| compound | space group | method | result |
|---|---|---|---|
| YZrW4 | F-43m | DFT (r2SCAN) | ε_2^inter(3 eV) 17; ε_2^inter(5 eV) 10 |
| Pd9Ge2Bi | P4/mmm | DFT (r2SCAN) | ε_2^inter(0.5 eV) 32; ε_2^inter(0.75 eV) 30; ε_2^inter(1 eV) 30; ε_2^inter(1.25 eV) 38; ε_2^inter(1.5 eV) 47; ε_2^inter(2 eV) 38 |
| Rh3Bi2As | Cmc21 | DFT (r2SCAN) | ε_2^inter(3 eV) 17; ε_2^inter(5 eV) 9.3 |
| MnAu4Bi | P4/mmm | DFT (r2SCAN) | ε_2^inter(3 eV) 13; ε_2^inter(5 eV) 6.7 |
| Y2Rh3Zn | R-3m | DFT (r2SCAN) | ε_2^inter(0.5 eV) 46; ε_2^inter(0.75 eV) 47; ε_2^inter(1 eV) 41; ε_2^inter(1.25 eV) 36; ε_2^inter(1.5 eV) 32; ε_2^inter(2 eV) 24 |
| Sc11Rh4Al9 | Cmmm | DFT (r2SCAN) | ε_2^inter(3 eV) 13; ε_2^inter(5 eV) 9.2 |
| AuSc4SeS2 | P2/m | DFT (r2SCAN) | ε_2^inter(3 eV) 3.4; ε_2^inter(5 eV) 7.5 |
| Zr3NbZn2 | P4/mmm | DFT (r2SCAN) | ε_2^inter(3 eV) 17; ε_2^inter(5 eV) 9.7 |
| LaMg4Al2 | Cmmm | DFT (r2SCAN) | ε_2^inter(3 eV) 12; ε_2^inter(5 eV) 3.4 |
| IrAl2 | Pnma | DFT (r2SCAN) | ε_2^inter(0.5 eV) 16; ε_2^inter(0.75 eV) 11; ε_2^inter(1 eV) 11; ε_2^inter(1.25 eV) 11; ε_2^inter(1.5 eV) 8.9; ε_2^inter(2 eV) 10 |
| Sr2Ir4Ge3Sb | P-4m2 | DFT (r2SCAN) | ε_2^inter(3 eV) 8.8; ε_2^inter(5 eV) 6.1 |
| BaPtIn5 | P4/mmm | DFT (r2SCAN) | ε_2^inter(0.5 eV) 40; ε_2^inter(0.75 eV) 36; ε_2^inter(1 eV) 44; ε_2^inter(1.25 eV) 44; ε_2^inter(1.5 eV) 36; ε_2^inter(2 eV) 18 |
| ZnAl5S8 | F-43m | DFT (r2SCAN) | ε_2^inter(3 eV) 0.84; ε_2^inter(5 eV) 3.2 |
| ScZrCoCu | F-43m | DFT (r2SCAN) | ε_2^inter(3 eV) 11; ε_2^inter(5 eV) 8.8 |
| TiCoPt2 | P4/mmm | DFT (r2SCAN) | ε_2^inter(0.5 eV) 14; ε_2^inter(0.75 eV) 22; ε_2^inter(1 eV) 34; ε_2^inter(1.25 eV) 47; ε_2^inter(1.5 eV) 48; ε_2^inter(2 eV) 41 |
| Ca2BN2 | I4/mmm | DFT (r2SCAN) | ε_2^inter(3 eV) 0.65; ε_2^inter(5 eV) 2.0 |